DFT results

Crystal, Space group, Case, Theory, Remark, Formation energy [eV]
Sr2TiCrO6 (strontium titanium chromium oxide), "Fm-3m, #225", "neutral Li in an interstitial position (Li_i), supercell size: 40 atoms, reference: pure elements", PBEsol, -, 0.14
Fr2Ni3S4 (francium nickel sulfide), "Fmmm, #69", "neutral native Fr interstitial (Fr_i), supercell size: 36 atoms, reference: pure elements", r2SCAN, -, 1.66
Fr4AuBr3 (francium gold bromide), "Cmmm, #65", "neutral Au vacancy (V_Au), supercell size: 32 atoms, reference: pure elements", HSE06, -, 0.69
Ba4Bi2O (barium bismuth oxide), "P21/m, #11", "neutral H in an interstitial position (H_i), supercell size: 28 atoms, reference: pure elements", r2SCAN+D3(BJ), -, 0.48
TaMo3Se4Te4, "P1, #1", "neutral Se vacancy (V_Se) (site 2 of 4), supercell size: 24 atoms, reference: pure elements", PET-OMat-S (machine-learned potential), doubtful: it includes the strain energy of another functional's geometry, 2.85
tin sesquiselenide, "R-3m, #166", "neutral native Sn interstitial (Sn_i), Sn-rich environment, 35 atoms per supercell", LDA, doubtful: it includes the strain energy of another functional's geometry, 0.51
In2Ga2PAs3, "Fmm2, #42", "neutral As antisite on the P site (As_P), supercell size: 32 atoms, reference: pure elements", r2SCAN+D4, doubtful: it includes the strain energy of another functional's geometry, 0.02
V6WGe (vanadium tungsten germanide), "Pm-3, #200", "neutral Ge vacancy (Vac_Ge), supercell size: 32 atoms, reference: pure elements", PET-OMat-S (machine-learned potential), -, 4.55
zinc germanium nitride, "I-42d, #122", "neutral O in an interstitial position (O_i), supercell size: 32 atoms, reference: pure elements", PBEsol+D3, doubtful: it includes the strain energy of another functional's geometry, 1.67
MgTiTa2O8 (magnesium titanium tantalum oxide), "C2, #5", "neutral Ta vacancy (V_Ta) (6-fold site), supercell size: 24 atoms, reference: pure elements", SevenNet-l3i5 (machine-learned potential), -, 15.59
intermetallic YZnIn2, "P4/mmm, #123", "neutral Y antisite on the In site (Y_In), supercell size: 32 atoms, reference: pure elements", HSE06, doubtful: it includes the strain energy of another functional's geometry, 0.84
dinickel boride, "Pnma, #62", "neutral O in an interstitial position (O_i), Ni-rich environment, 24 atoms per supercell", MS1, doubtful: it includes the strain energy of another functional's geometry, 0.97
strontium pyroniobate, "C2/m, #12", "neutral O vacancy (V_O) (2-fold site), supercell size: 33 atoms, reference: pure elements", r2SCAN+D3(BJ), -, 5.88
durangite (NaAlAsO4F), -, "neutral F vacancy (V_F), supercell size: 32 atoms, reference: pure elements", HSE06, doubtful: it includes the strain energy of another functional's geometry, 6.79
intermetallic Sc2TaRh9, "P4/mmm, #123", "neutral Rh vacancy (V_Rh) (site 4 of 4), supercell size: 48 atoms, reference: pure elements", r2SCAN+SOC, doubtful: it includes the strain energy of another functional's geometry, 2.50
Zr3Ni2Si4 (zirconium nickel silicide), "C2/m, #12", "neutral Zr vacancy (V_Zr) (12-fold site), supercell size: 27 atoms, reference: pure elements", PET-MAD-S 1.6 (machine-learned potential), -, 3.77
Ga5N2As3, "C2, #5", "neutral As vacancy (V_As) (site 1 of 2), supercell size: 30 atoms, reference: pure elements", PBEsol, -, 2.98
Mg2Pb5S5Se2, Cm, "neutral Se-on-Pb antisite (site 5 of 5), 42-atom cell, from the pure elements", PBEsol, doubtful: it relaxed to a cell whose proportions differ from the given one's by over 8%, 2.24
CaTaGe, P4/nmm, "neutral Ta vacancy, 24-atom cell, from the pure elements", r2SCAN+SOC, doubtful: it includes the strain energy of another functional's geometry, 2.71
NaTl3Br4 (sodium thallium bromide), "Cmmm, #65", "neutral Tl vacancy (V_Tl) (site 2 of 2), supercell size: 32 atoms, reference: pure elements", r2SCAN, -, 2.04
ordered Mg0.5Zn0.5O, "P63mc, #186", "neutral Cu in an interstitial position (Cu_i), supercell size: 32 atoms, reference: pure elements", MACE-MPA-0 (machine-learned potential), -, 3.33
LaAg6Al6, C2/m, "neutral B interstitial, 26-atom cell, from the pure elements", r2SCAN+D4, -, 1.63
La2AsTe, "P4/mmm, #123", "neutral native Te interstitial (Te_i), supercell size: 32 atoms, reference: pure elements", OFR2, doubtful: it includes the strain energy of another functional's geometry, 0.55
Ba2CdSe2F2, "P-4m2, #115", "neutral Ba vacancy (V_Ba), supercell size: 28 atoms, reference: pure elements", r2SCAN+D3(BJ), -, 8.12
Sr3Ta2TiO9 (strontium tantalum titanium oxide), "P-3m1, #164", "neutral Ti antisite on the Sr site (Ti_Sr) (site 2 of 2), supercell size: 45 atoms, reference: pure elements", LDA, doubtful: it includes the strain energy of another functional's geometry, 4.37
La2IrPd3Ga4, P-4m2, "neutral Pd interstitial, 30-atom cell, from the pure elements", r2SCAN-L, doubtful: it includes the strain energy of another functional's geometry, 0.79
intermetallic BaIrGa2, "P63/mmc, #194", "neutral Ba vacancy (V_Ba), supercell size: 32 atoms, reference: pure elements", r2SCAN, -, 2.54
intermetallic SrPt2Zn3, "P6/mmm, #191", "neutral native Sr interstitial (Sr_i), supercell size: 36 atoms, reference: pure elements", PBEsol, doubtful, 2.48
Sc2Pt2Ga3Al, Cm, "neutral Sc-on-Pt antisite (next to 1 Al, 5 Ga and 3 Sc), 32-atom cell, from the pure elements", BEEF-vdW, doubtful: it includes the strain energy of another functional's geometry, 3.35
ordered Sn0.1875Ge0.8125, "Cm, #8", "neutral Ge vacancy (V_Ge) (site 4 of 9), Sn-rich environment, 32 atoms per supercell", PBEsol, -, 2.10
TaNb4Ge3, C2/c, "neutral Nb-on-Ta antisite, 32-atom cell, from the pure elements", MS1, doubtful: it includes the strain energy of another functional's geometry, -0.18
intermetallic ZrRhZnIn, "F-43m, #216", "neutral Rh vacancy (V_Rh), supercell size: 32 atoms, reference: pure elements", LDA, -, 1.98